Computed values

SrSn₅ (Immm)
functional: r²SCAN
volume: 29.5 Å³ per atom

Ga2AsSb (Pmn21)
functional: SevenNet-l3i5+D3(BJ) (machine-learned potential)
volume: 25.5 Å³ per atom

CeNiSi4 (Cmcm)
functional: HSE
volume: 15.9 Å³ per atom

MgZr₃ (Fmmm)
functional: OFR2
volume: 22.0 Å³ per atom

PtInF₆ (C2/m)
functional: r2SCAN+rVV10
volume: 13.8 Å³ per atom

Sr₄Ni₃PdIn₄ (Pm)
functional: r²SCAN
volume: 23.7 Å³ per atom

In₂Al₂BP₅ (Cm)
functional: GFN1-xTB (tight binding)
volume: 21.1 Å³ per atom

BaAl₂Sn₂ (I4/mmm)
functional: PET-OMat-S (machine-learned potential)
volume: 28.7 Å³ per atom

KVCl₆ (Imm2)
functional: SevenNet-0 (machine-learned potential)
volume: 30.8 Å³ per atom

SrAgTeF (P4/nmm)
functional: r2SCAN+SOC
volume: 22.7 Å³ per atom

YScSe₂ (P-3m1)
functional: MS-PBEl
volume: 22.7 Å³ per atom

Ag2CdSiSTe3 (P1)
functional: GGA-PBEsol
volume: 28.0 Å³ per atom